First-principles data

HSE run on O vacancy with 2 added H atoms near the amorphous Al₂O₃/amorphous InGaZn₄O₇ interface, 0.4 Å into the amorphous Al2O3 from interface 2 (remark: one site in one model) finished: net magnetic moment (spin only) in charge state +1 = 1 Bohr magnetons, maximum Hirshfeld spin moment on a single atom (In), charge state +1 = 0.43 Bohr magnetons
HSE run on free-standing 2H-WS₂ monolayer with H at the S site (remark: such sites, shapes and spins missed their lab check) finished: total spin moment, charge state +1 = 0.0 Bohr magnetons, nearest-neighbor H–W distance in charge state +1 = 2.04 Å, QB(H) at q = +1 = -0.43 e, total spin moment, charge state 0 = 1 Bohr magnetons, nearest-neighbor H–W distance in charge state 0 = 1.91 Å, QB(H) at q = 0 = -0.41 e
HSE run on missing O atom with Se added, near the boundary of amorphous Al₂O₃ on amorphous InGaZnO₄, 0.6 Å into the amorphous Al2O3 from interface 1 (remark: one site in one model) finished: net magnetic moment (spin only) in charge state +2 = 0.00 Bohr magnetons, Se–O bond length, the shortest bond of the Se atom, in charge state +2 = 1.829 Å, intrinsic atomic orbital (IAO) partial charge of Se in charge state +2 = 0.30 e
HSE run on an N dangling bond (backed by two Si) with Se in place of the N near the interface of SiO2 on Si3N4, 6.0 Å into the amorphous Si3N4 from interface 2 (remark: one site in one model) finished: net magnetic moment (spin only) in charge state 0 = 0.00 Bohr magnetons, Se–Si bond length, the shortest bond of the Se atom, in charge state 0 = 2.188 Å, intrinsic atomic orbital (IAO) partial charge of Se in charge state 0 = -0.24 e